First-principles data

With DD-RSH-CAM, we obtain for a W_i center in elemental silicon (remark: a lower state may be missing; spin-orbit coupling matters here, and is left out; less sure for a partly filled d or f shell; this method missed its lab check) a (+1/0) level relative to the valence band maximum of 0.35 eV and a (+1/0) level's depth below the conduction band minimum of 0.74 eV. As measured, Si (Fd-3m) has a defect level above the valence band of 0.4 eV (for W, donor, probably interstitial).
Calculations on an In atom (bonded to 5 O at 2.05 to 2.18 Å) in amorphous InGaZnO4 (defect-free, quenched sample 5) with r2SCAN with semicore states (remark: such values missed their lab check, which had only other elements; a learned potential made the glass) yield a QCC C_Q for In-115 of -102 MHz.
Calculations on a WSSe monolayer stacked on a MoSe2 monolayer in the AbA CaC configuration with its Se-W-S planes running upward (registry given bottom first, anions in caps, strained to a shared lattice constant a) with LDA (remark: not checked against measurements) yield a total energy relative to the AbA BcB configuration of -2.44 meV per unit cell, a van der Waals gap (distance between facing atomic planes) of 3.083 angstrom, an out-of-plane potential difference (top minus bottom, in vacuum) of -589.8 mV, an interlayer shear mode (SM) frequency for rigid layers of 18.7 cm⁻¹ and an out-of-plane rigid-layer mode frequency of 28.4 cm⁻¹.
Calculations on an O atom (bonded to Si and Ti of the surface) of adsorbed atomic O on bare (001) surface of C54-TiSi2 (0.64 nm⁻² coverage) with RPBE ΔSCF on r2SCAN+rVV10 geometries (remark: its lab check passed, but had no case like this; the thin slab distorts; the surface is metastable, as it has a lower form) yield a binding energy of the O 1s photoemission line (zero at the Fermi level, calibrated using one measured line) of 529.88 eV.
With PBEsol + Boltzmann transport with electron-phonon scattering, we obtain for LaGa2 (P6/mmm) (remark: the same calculation in r2SCAN missed its lab check on Hall coefficients for a constant mean free path; the lattice has imaginary phonons at 295 K in one or more functionals; the phonons aren't converged) an ordinary RH (B ∥ a, B → 0, 295 K) of 5.39 ×10⁻¹⁰ m³/C, a 295 K low-field ordinary Hall coefficient (B along c, electrons negative, holes positive) of 7.29 ×10⁻¹⁰ m³/C, an orientation-averaged normal Hall coefficient at 295 K (low field, negative for n-type conduction) of 6.02 ×10⁻¹⁰ m³/C and a phonon-limited μH at 295 K (from directional averages) of 11 cm²/Vs.
Calculations on a Cl atom (in Cl3W; bonded to W, and to 2 Mo of the surface; Cl-W 2.68 Å, Cl-surface Mo 2.60 to 2.68 Å) of the adsorbed product of the step WCl4* → WCl3* + Cl* (earlier: WCl5 dissociates at its bond to Cl) on bare Mo(110) (coverage 0.89 per nm²) with PBEsol ΔSCF on r2SCAN+rVV10 geometries (remark: its lab check passed, but had no case like this; the product may have lower forms) yield a binding energy of the Cl 2p3/2 photoemission line (zero at the Fermi level, calibrated using one measured line) of 198.94 eV.
Calculations on the gas-phase dissociation W(NtBu)2(NMe2) → W(NtBu)2 + NMe2 with PBE0-D3(BJ)//ωB97X-D3(BJ) (remark: not checked against measurements) yield a BDE at 0 K of 3.90 eV.
Calculations on OH/H2O-terminated GaN(0001) (3:1, one ligand on every top Ga) after OH-to-Br exchange at 2.9 sites/nm² (simulation cell with a 1.05 nm² cross-section parallel to the surface) with r2SCAN+rVV10 (remark: a rebuilt layer, which a real surface needn't reach; the polar slab has an unscreened field; the starting surface has a lower form) yield a shift of the vacuum level from the unmodified surface, relative to the potential deep in the slab of 0.47 eV.
Calculations on an O_i center in Ti2AlC (P63/mmc) (H2O and H2 partial pressures of 1 bar each, compound formation neglected) with RPBE on rescaled r2SCAN geometries (remark: not checked against measurements; beyond the dilute limit, so only a formal value) yield a log10 of the equilibrium concentration of dissolved O in atoms per host atom at 100 °C of 12.2, a log10 of the equilibrium concentration of dissolved O in atoms per host atom at 400 °C of 5.6 and a log10 of the equilibrium concentration of dissolved O in atoms per host atom at 800 °C of 2.7.
Calculations on a Pt_Si center in platinum monosilicide (Pnma) with RPBE + defect scattering theory (remark: not checked against measurements; the crystal distorts easily, so it may depend on the cell) yield a direction-averaged residual resistivity per atomic percent in the dilute limit of 19.0 μΩ cm per at.%.
Calculations on a C atom (bonded to 3 H and Al) of intact adsorbed AlMe2(OiPr) on pristine rhodium (111) substrate (1.01 nm⁻² coverage) with RPBE ΔSCF on r2SCAN+rVV10 geometries (remark: not checked against measurements; partly dissociated, with a bond stretched by over 18%; at best metastable, as a reacted form is lower) yield a C 1s core-level shift (CLS) with respect to carbon bonded to 3 H and one Al in the free dimethylaluminium isopropoxide molecule, after adding the work function of the surface without the adsorbate of -1.28 eV.
Calculations on CrB-type HfAl (Cmcm) with r2SCAN + spin-orbit coupling (remark: not checked against measurements) yield an areal ballistic conductance for transport normal to the (111) plane of 0.724 ×10¹⁵ S/m² and a mean ballistic G/A, averaged over all planes of 0.588 ×10¹⁵ S/m².
Calculations on dissociative electron capture by gaseous NbOBr3 to give NbBr3 + O⁻ with CCSD(T)//ωB97X-D3(BJ) (remark: not checked against measurements; some of this molecule's thresholds have a large triples correction) yield a 0 K thermochemical threshold energy of 6.25 eV.
Calculations on gaseous Os(OH)4 (name: tetrahydroxoosmium) with B2GP-PLYP-D3(BJ)//ωB97X-D3(BJ) (remark: not checked against measurements; a ground state's spin is unsure) yield a vertical ionization potential of 8.72 eV, an ionization energy (adiabatic) of 8.07 eV, a vertical electron affinity of 1.87 eV and an adiabatic EA of 2.38 eV.
Calculations on the Br⁻ + SnBr2⁺ ion-pair channel of gas-phase SnBr3 under electron impact with CCSD(T)//ωB97X-D3(BJ) (remark: not checked against measurements) yield a 0 K thermochemical threshold energy of 7.63 eV.
With HSE06//r2SCAN+rVV10, we obtain for initially bare Si0.5Ge0.5(100), with buckled dimers (p(2×2)), after adsorbing 3.3 Br per nm² (simulation cell with a 1.23 nm² cross-section parallel to the surface) (remark: one random arrangement of the alloy; r2SCAN+rVV10 missed its lab check on level shifts) a shift of the vacuum level from the unmodified surface, relative to the potential deep in the slab of 0.60 eV.
Calculations on C_i near the SiO2/4H-SiC interface on the polar c-plane faces (amorphous SiO2 on 4H-SiC(000-1) (C face), interface no. 2, 2.2 Å from the interface into the SiO2, coordinated by 2 O + 1 Si at q = +2 and by 1 O + 2 Si at q = -2) with TASK (remark: one site in one model; one charge is only metastable; includes a wider rearrangement of the stack; the same calculation in HSE06 missed its lab check) yield a +2/+1 trap level above the valence band edge of 4H-SiC of -0.08 eV and a 0/-1 trap level above the valence band edge of 4H-SiC of 3.16 eV.
With optB88-vdW//r2SCAN+rVV10, we obtain for the reaction C4H10O3P* + H2 → BuPO3H2 + H* at a full inhibitor layer of butylphosphonic acid (bound by BuPO3H2 → PC4H10O3* + ½ H2; 5.7 per nm²) on bare Ru(0001) (1.57 nm² cell) (remark: r2SCAN+rVV10 missed its lab check on layers' densities and losses; other bonds change too) a reaction energy including product desorption, relative to the separated reactants of 1.45 eV and a gaseous product desorption energy of 0.83 eV.
With LC-ωPBE-D3(BJ)/SMD//B3LYP-D4, we obtain for the aqueous cleavage of the Si-O bond of Si(OH)2-O in the ring Si(OH)2O(Si(OH)2O)3 (a cluster model of SiO2) by acid hydrolysis with H3O⁺ (3 additional explicit water molecules, 1 M etchant, associative mechanism) (remark: this method missed its lab check; the change with temperature is unreliable; probably too high, as the hydronium must stay beside the bond) a log10 of the Eyring rate constant per bond (s⁻¹) at 80 °C and 1 M etchant of -2.0 and a log10 of the Eyring rate constant per bond (s⁻¹) at 160 °C and 1 M etchant of -1.3.
With r2SCAN + Boltzmann transport with a constant mean free path, we obtain for BaSn5 (P6/mmm) (r2SCAN-relaxed structure) (remark: this method missed its lab check; the bands' parts of the mean Hall coefficient nearly cancel, so unequal scattering could change even its sign; so anisotropic that a polycrystal's value can lie far from the mean) an apparent carrier concentration from the magnitude of the mean Hall coefficient at 295 K of 8.81 ×10²² cm⁻³ and a Hall mobility μH at 295 K per nanometer of mean free path of 0.546 cm²/Vs.
With r2SCAN on HSE06 geometries, we obtain for a C_O-V_O pair in beta-gallium sesquioxide (charge +1, spin 1/2, on the O site with 3 Ga at a mean 1.91 Å and the O site with 4 Ga at a mean 2.01 Å, about Cs symmetry, nucleus: O with 3 Ga at 1.82 to 1.96 Å, 2.82 Å from the atom with the most spin, mean of 2 alike) (remark: this charge is never the stable one) a nuclear quadrupole coupling constant of ¹⁷O of 6.42 MHz and an atomic spin population (Voronoi partitioning) of 0.026 electrons.
With rev-vdW-DF2, we obtain for CH2NH2* → CH2* + NH2* on Si-terminated TaSi2(10-12) (remark: this method missed its lab check) an Ea from the adsorbed reactant of 1.29 eV.
Calculations on an In atom (bonded to 6 O; 3.82 Å from the defect) at interstitial H (charge -1; as H on metal; nearest metals In at 1.8 Å, In at 2.1 Å, Zn at 2.2 Å, Zn at 2.8 Å and Ga at 3.0 Å) in a-In–Ga–Zn–O with cation ratio In:Ga:Zn = 4:1:1 with r2SCAN (remark: not checked against measurements; a learned potential made the glass; the structure isn't a minimum in HSE06; usually not the lowest form at this charge; without the cell's charged background, about 0.2 eV higher per unit of positive charge; with the core hole its sign may differ) yield an In 1s binding energy shift in the initial-state approximation, relative to the In mean in the pristine film of 0.31 eV and an initial-state contribution to the In 1s binding energy shift, referenced to the same atom with no defect present of 0.01 eV.
With optB88-vdW//rev-vdW-DF2, we obtain for the reaction CH3N(C)CHC* → CH3NC* + CHC* on Al/Co-terminated CoAl(110) (remark: the same calculation in rev-vdW-DF2 missed its lab check; the program warned about an electronic state; a much lower path may exist) an Ea from the adsorbed reactant of 1.40 eV.